Simulation summary

Crystal & Space group & Method & Mean atomic volume [Å3/atom] \\
\hline
Ti5Pd & P2/m & EAM (force field) & 17.5 \\